{"compound": "GaAs (gallium(III) arsenide)", "system": "gallium vacancy defect (Vac_{Ga}), charge -1, spin 1, about C3v symmetry, nucleus: As with 3 Ga at 2.44 to 2.46 Å, with the most spin, mean of 3 alike", "method": "DD-PBE0 on HSE06 geometries", "remark": "probably depends on the cell's size; rough, as it's sensitive to the k-mesh", "⁷⁵As nuclear quadrupole coupling constant [MHz]": 35.2}
{"compound": "AlN (aluminum nitride)", "system": "substitutional arsenic impurity at the aluminum site (As_{Al}), charge -1, spin 1/2, about Cs symmetry, nucleus: As with 2 N at 1.95 Å, part of the defect and with the most spin", "method": "r2SCAN on HSE06 geometries", "remark": "this charge is never the stable one", "⁷⁵As nuclear quadrupole coupling constant [MHz]": -177, "atomic spin population (Voronoi partitioning) [electrons]": 0.459}
{"compound": "quartz (silicon dioxide)", "space_group": "P3₂21", "system": "arsenic-oxygen pair (As_{Si}–Oᵢ), charge 0, spin 1/2, about C1 symmetry, nucleus: As with 5 O at 1.71 to 1.78 Å, part of the defect, 1.72 Å from the atom with the most spin", "method": "HSE06 hybrid DFT", "⁷⁵As nuclear quadrupole coupling constant [MHz]": -53.0, "asymmetry of the EFG tensor": 0.37, "atomic spin population (Voronoi partitioning) [electrons]": -0.021, "s-projected spin magnetization within the atom's PAW sphere [electrons]": -0.007, "spin-up minus spin-down p occupation in the atom's PAW sphere [electrons]": -0.015, "atomic d spin population ρ_d (PAW sphere) [electrons]": -0.005}
{"compound": "4H-silicon carbide", "system": "arsenic-vacancy pair (As_{Si}–Vac_{Si}), 4H polytype, charge -2, spin 1/2, on the quasi-cubic site of Si and the quasi-cubic site of Si, about C1 symmetry, nucleus: As with 4 C at 1.81 to 1.96 Å, part of the defect, 4.87 Å from the atom with the most spin", "method": "r2SCAN on HSE06 geometries", "⁷⁵As nuclear quadrupole coupling constant [MHz]": -83.0, "atomic spin population (Voronoi partitioning) [electrons]": 0.002}
{"compound": "Si (silicon)", "system": "arsenic-platinum pair (As_{Si}–Pt_{Si}), charge 0, spin 1/2, about Cs symmetry, nucleus: As with 3 Si at 2.37 to 2.38 Å and 1 Pt at 2.43 Å, part of the defect, 2.43 Å from the atom with the most spin", "method": "r2SCAN on HSE06 geometries", "⁷⁵As nuclear quadrupole coupling constant [MHz]": -110, "atomic spin population (Voronoi partitioning) [electrons]": 0.011}
{"compound": "wurtzite ZnO", "space_group": "P63mc", "system": "As on O's site, charge +1, spin 1, about C1 symmetry, nucleus: As with 4 Zn at 2.35 to 2.47 Å, part of the defect and with the most spin", "method": "DD-PBE0 on HSE06 geometries", "⁷⁵As nuclear quadrupole coupling constant [MHz]": -299, "atomic spin population (Voronoi partitioning) [electrons]": 1.104}